Crystal	Space group	System	Functional	Mean Si–O distance (defect Si to 2 O neighbours) [Å]
cubic O₃Y₂	Ia-3	Hf atom occupying an Y lattice site neighboring a Si atom occupying an Y lattice site (Hf_Y–Si_Y), charge -2, C1 symmetry	PBEsol at r2SCAN's lattice	1.804